Calculated properties

1. Ge1 P4 Sr4 in P$\bar{4}$3n: r²SCAN+rVV10 theoretical energy gap 1.3 eV
2. SrS3 in Aea2: hybrid DFT (HSE06) theoretical energy gap 2.0 eV
3. Ca1 F4 Mg1 in P2$_{1}$/c: hybrid DFT (HSE06) theoretical energy gap 9.6 eV
4. As1 Cd1 In1 S1 in R3m: hybrid DFT (HSE06) theoretical energy gap 0.9 eV
5. CaTi2SnO6 in Pmn21: hybrid DFT (HSE06) theoretical energy gap 2.1 eV
6. Na2Ca2Si5O13 in P-1: DFT (r2SCAN) theoretical energy gap 5.2 eV
7. MnTi2F9 in P-3m1: r²SCAN+U theoretical energy gap 0.0 eV
8. AuCu3-type ThSn$_{3}$: r²SCAN+rVV10 theoretical energy gap 0.0 eV; vs observed: band gap = 0 eV (L1_2, a metal, no gap)